First-principles data

- gaseous ZnH(SiMe3), name: hydrido(trimethylsilyl)zinc: binary-encounter-Bethe (BEB) theory on Hartree-Fock orbitals with an ωB97M-V threshold (remark: not checked against measurements) total electron-impact ionization cross section Q_ion(70 eV) 15.7 Å², total electron-impact ionization cross section Q_ion(100 eV) 15.1 Å², total electron-impact ionization cross section Q_ion(200 eV) 11.9 Å², total electron-impact ionization cross section Q_ion(500 eV) 7.10 Å², total electron-impact ionization cross section Q_ion(1000 eV) 4.38 Å²
- gaseous SiCl2I2: PBE0-D3(BJ) total dipole moment 0.51 D, ε_HOMO -7.93 eV, calculated HOMO–LUMO separation 5.90 eV, ZPVE 14.9 kJ/mol, S⦵ at 298 K 385 J/(mol K)
- clean Mo(110), reaction Ru(C6H6)(chd) → Ru(C6H6)* + chd* (Ru(C6H6)(chd) = (benzene)(1,3-cyclohexadiene)ruthenium), lateral cell area: 1.12 nm²: RPBE//r2SCAN+rVV10 (remark: r2SCAN+rVV10 missed its lab check on barriers; from a constrained structure, not a true saddle) transition-state energy referenced to the reactants at infinite separation -0.68 eV
- outward diffusion of S at the Al-terminated RuAl(100) surface, 1.4 S atoms/nm², from its most stable site 2.15 to 4.3 Å deep to that up to 2.15 Å deep: r2SCAN+rVV10 + harmonic transition-state theory on rescaled rev-vdW-DF2 geometries and vibrations (remark: not checked against measurements; the saddle leads to a state with a displaced host atom) log10 k (k in s⁻¹) at 200 °C 3.2, log10 k (k in s⁻¹) at 300 °C 5.0, log10 k (k in s⁻¹) at 400 °C 6.2